Br-terminated Si(100)-(2×1) (one Br per dimer atom), etch step (*Si)2SiBr2 + H2O(g) → (*Si)SiBr2(OH) + *SiH (H2O breaking the Si-Si back bond; once the site has reacted with 1 Br2), simulation box with 1.18 nm² in-plane area by HSE06-D3(BJ)//r2SCAN+rVV10 (remark: includes the strain of a crowded layer; its k-points omit Γ, so the gap may be too wide; one ligand starts as a bridge to another atom; other bonds change too) → calculated gap of the thin slab with its surface states (with the products adsorbed) 2.10 eV